Simulation summary

Within r2SCAN, Sc2Pt3Sn3 (space group P6_3/mcm, No. 193) is found to have an average volume per atom of 20.4 Å³ per atom.
Ca2MnCl6 (space group C2/m) was studied in r²SCAN+U (remark: the magnetic order is undecided), where its maximum magnetic moment on an individual atom equals 4.50 μB, its magnetisation μ_0M equals 0.18 T and its min(E_non-FM) − E_FM equals 0.0 meV per magnetic atom.
Within r²SCAN+rVV10, calcium selenogallate (space group I422, No. 97) is found to have a calculated bandgap energy of 2.05 eV.
NbI2Br2 (space group Cm, No. 8) was studied in r²SCAN+rVV10, where its E_form equals -0.80 eV/atom.
Within r2SCAN, half-Heusler MgNiSb is found to have an average volume per atom of 18.3 Å³ per atom.
Within r2SCAN, Ba3Bi2TeO9 (space group P-3c1, No. 165) is found to have a D_calc of 7.39 g/cm^3, an energy above the lowest-energy combination of other phases of -4 meV/atom and an atomisation energy per atom of 4.67 eV/atom.
Sr2ScReO6 (space group P2_1/c, No. 14) was studied in r2SCAN, where its maximum magnetic moment on an individual atom equals 0.89 μB, its magnetisation μ_0M equals 0.00 T and its min(E_non-FM) − E_FM equals -8.7 meV per magnetic atom.
Within r2SCAN, CeRuSi (space group P4/nmm, No. 129) is found to have a maximum magnetic moment on an individual atom of 0.97 μB, a magnetisation μ_0M of 0.24 T, a Fermi-level spin polarization magnitude of 23 % and a min(E_non-FM) − E_FM of 2 meV per magnetic atom.